DFT results

Co2Ni2GeSi3 (#6) by GGA-PBE -> shortest distance from Si to its first shell of neighbours 2.270 Å, longest distance from Si to its first shell of neighbours 2.691 Å
IrPt2NiSi4 (#6) by GGA-PBE -> shortest distance from Si to its first shell of neighbours 2.368 Å, longest distance from Si to its first shell of neighbours 2.794 Å
SnSiO4 (P2) by GGA-PBEsol -> shortest distance from Si to its first shell of neighbours 1.622 Å, longest distance from Si to its first shell of neighbours 1.648 Å
GeSiN2O (#4) by GGA-PBEsol -> shortest distance from Si to its first shell of neighbours 1.635 Å, longest distance from Si to its first shell of neighbours 1.738 Å
Ti2MoPtSi4 (#6) by GGA-PBEsol -> shortest distance from Si to its first shell of neighbours 2.429 Å, longest distance from Si to its first shell of neighbours 2.836 Å
Pt2PdNiSi4 (Pm) by GGA-PBEsol -> shortest distance from Si to its first shell of neighbours 2.343 Å, longest distance from Si to its first shell of neighbours 2.705 Å
Ni2GeSi (#4) by GGA-PBEsol -> shortest distance from Si to its first shell of neighbours 2.335 Å, longest distance from Si to its first shell of neighbours 2.883 Å
SiSn (#15) by GGA-PBE -> shortest distance from Si to its first shell of neighbours 2.385 Å, longest distance from Si to its first shell of neighbours 2.631 Å
IrCoSi2 (#4) by GGA-PBE -> shortest distance from Si to its first shell of neighbours 2.343 Å, longest distance from Si to its first shell of neighbours 2.956 Å
Sn4GeSi3 (#6) by GGA-PBE -> shortest distance from Si to its first shell of neighbours 2.441 Å, longest distance from Si to its first shell of neighbours 2.736 Å
Ti4CoNi3Si4 (#6) by GGA-PBE -> shortest distance from Si to its first shell of neighbours 2.284 Å, longest distance from Si to its first shell of neighbours 2.643 Å
coesite (silicon dioxide) (#15) by r²SCAN -> shortest distance from Si to its first shell of neighbours 1.599 Å, longest distance from Si to its first shell of neighbours 1.625 Å
PtPdSi2 (#9) by GGA-PBE -> shortest distance from Si to its first shell of neighbours 2.431 Å, longest distance from Si to its first shell of neighbours 2.890 Å
SiGe5N8 (Cc) by GGA-PBEsol -> shortest distance from Si to its first shell of neighbours 1.738 Å, longest distance from Si to its first shell of neighbours 1.751 Å
jadeite (NaAlSi2O6) (#15) by r²SCAN -> shortest distance from Si to its first shell of neighbours 1.596 Å, longest distance from Si to its first shell of neighbours 1.641 Å
SnGe7Si4 (#8) by GGA-PBE -> shortest distance from Si to its first shell of neighbours 2.371 Å, longest distance from Si to its first shell of neighbours 2.556 Å